DFT results

* Cd2ZnO3 (Cmc21): the study of doping limits (r2SCAN, against HSE06's band edges) p-type Fermi-level pinning energy above the valence-band maximum 0.29 eV, EC − EF at the n-type doping limit -2.15 eV, doping limit (lesser of n-type and p-type) -2.15 eV